Calculated properties

DFT (r2SCAN) predicts that Zn2VFe3O8 in R-3m (remark: doubtful: the run may have ended in a false, metastable or unconverged electronic or spin state) has a D(E) averaged from about 0.4 eV below to about 0.4 eV above EF of 0.408 states/eV per atom, an electron spin polarization in an energy window around EF of -42.44 % and a maximum spin magnetic moment on a single atom of 3.920 μ_B.

SCAN predicts that Ca2Pd4Ga3Si in P-4m2 has a D(E) averaged from about 0.4 eV below to about 0.4 eV above EF of 0.436 states/eV per atom.

OFR2 predicts that monoclinic cadmium copper oxide CdCu2O3 in P2/m has a D(E) averaged from about 0.4 eV below to about 0.4 eV above EF of 0.305 states/eV per atom.

DFT (r2SCAN) gives face-centered cubic Pt a D(E) averaged from about 0.4 eV below to about 0.4 eV above EF of 1.505 states/eV per atom.

DFT (PBEsol) gives hexagonal Pd2Au3AgIn3 intermetallic in P-62m a D(E) averaged from about 0.4 eV below to about 0.4 eV above EF of 0.350 states/eV per atom.

hybrid DFT (HSE06) predicts that a neutral lutetium vacancy defect in trigonal LuAuAl intermetallic in P31m (supercell size: 27 atoms) has a D(E) averaged from about 0.4 eV below to about 0.4 eV above EF of 0.425 states/eV per atom.

WC gives tetragonal Al2NiCoIr2Zr2 in P-4m2 a D(E) averaged from about 0.4 eV below to about 0.4 eV above EF of 0.553 states/eV per atom, an electron spin polarization in an energy window around EF of 14.19 % and a maximum spin magnetic moment on a single atom of 1.028 μ_B.

optB86b-vdW gives a neutral Cu-on-Sn antisite (site 2 of 2) in Pd12CuSn3 in P4/mmm (32-atom cell) a D(E) averaged from about 0.4 eV below to about 0.4 eV above EF of 0.753 states/eV per atom.

mTASK predicts that CoPdNi in P3m1 has a D(E) averaged from about 0.4 eV below to about 0.4 eV above EF of 0.921 states/eV per atom, an electron spin polarization in an energy window around EF of -68.92 % and a maximum spin magnetic moment on a single atom of 2.138 μ_B.

DFT (PBEsol) gives Al substituting for Mg (next to 3 Ca, 1 Mg and 12 Zn) in CaMg3Zn8 in Cm (1 in 9) a D(E) averaged from about 0.4 eV below to about 0.4 eV above EF of 0.306 states/eV per atom.

r²SCAN+SOC predicts that tetragonal calcium palladium nickel arsenide Ca2PdNi3As4 in P-4m2 has a D(E) averaged from about 0.4 eV below to about 0.4 eV above EF of 0.541 states/eV per atom.

DFT (LDA) gives cubic Ti2MoCo intermetallic in Fm-3m a D(E) averaged from about 0.4 eV below to about 0.4 eV above EF of 0.948 states/eV per atom.

WC predicts that a substitutional germanium impurity at the titanium site in gamma′-Co3Ti (25% Ge doping) has a D(E) averaged from about 0.4 eV below to about 0.4 eV above EF of 1.350 states/eV per atom, an electron spin polarization in an energy window around EF of -43.34 %, a cell spin magnetic moment of 9.937 μ_B and a maximum spin magnetic moment on a single atom of 0.953 μ_B.

HSE12 predicts that monoclinic TiAg4 intermetallic in C2/m has a D(E) averaged from about 0.4 eV below to about 0.4 eV above EF of 0.430 states/eV per atom.

r²SCAN+SOC predicts that a substitutional aluminum impurity at the gallium site in tetragonal MgPt5Ga intermetallic in P4/mmm (1 out of 4) has a D(E) averaged from about 0.4 eV below to about 0.4 eV above EF of 0.723 states/eV per atom.

MS-PBEl predicts that In substituting for V in Hf2VTe6 in P-1 (1 in 4) has a D(E) averaged from about 0.4 eV below to about 0.4 eV above EF of 0.382 states/eV per atom, an electron spin polarization in an energy window around EF of 28.30 %, a cell spin magnetic moment of 5.104 μ_B and a maximum spin magnetic moment on a single atom of 1.855 μ_B.